Q: What does HSE06 give for Sr3TaN3 (space group Cmcm) (same cell size and shape as Ca3TaN3)?
A: The computed minimum vertical band gap is 2.033 eV.

Task: estimate the r2SCAN result for SrO2 (space group Cmcm) ((001) plane strained biaxially by +1%).
Answer: computed minimum vertical band gap 3.293 eV